Q: What does r2SCAN meta-GGA give for a Hf-for-Ga substitution in gallium monoarsenide (GaAs) (uncharged, spin magnetic moment 1 μ_B) (remark: the force constants are rough; sensitive to a small gap between the defect's levels)?
A: The harmonic hafnium–arsenic stretch constant for the 4 closest arsenic atoms is 8.5 eV/Å².